First-principles data

Crystal	System	Method	Mean Rh-Ti bond length between added atoms and the substrate [Å]
fcc Rh(100) with one adsorbed Ti atom per cell	116 Å² surface cell	r²SCAN	2.56